[r²SCAN] bixbyite indium oxide (Ia-3), indium-site sodium, In position of site symmetry C2, defect charge -2: sodium–oxygen distance for the 2 closest oxygen neighbors = 2.25 Å, stretching force constant between sodium and each of its 2 nearest oxygen atoms = 2.3 eV/Å², Na–O distance (3rd to 4th nearest O atoms) = 2.37 Å, Na–O stretching force constant for the 3rd to 4th nearest O atoms = 0.8 eV/Å², d(Na–O) for the 5th–6th nearest O atoms = 2.40 Å, k_stretch(Na–O) for the 5th–6th nearest O = 0.5 eV/Å²